First-principles data

Compound & Case & Theory & Remark & Favored charge state at E$_F$ = E$_V$ of orthorhombic Hf$_{0.5}$Zr$_{0.5}$O$_2$ [e] \\
\hline
an O vacancy with added H near the interface of orthorhombic Hf0.5Zr0.5O2(100) on amorphous SiO2 & 0.6 Å into the amorphous SiO2 from interface 1 & TASK & one site in one model; shallow levels aren't counted; the passivant doesn't stay bonded at the defect; includes a wider rearrangement of the stack & 3 \\